hydroxylated α-cristobalite SiO₂(101) (single silanols, 4.9 OH/nm²), band of the Si-O stretch of OH bonded to Si (mixed with the bend of OH bonded to Si; motion of the slab's own bonds; 5 modes per cell) at the reacting site before the step O-H* + HfCp(NMe2)3 → O-Hf(NMe2)3* + CpH, 1.6 nm² cell by DFT (PBEsol) (remark: not checked against measurements; rough, from few k-points) -> IIR per cell (in-plane, x + y) 610 km/mol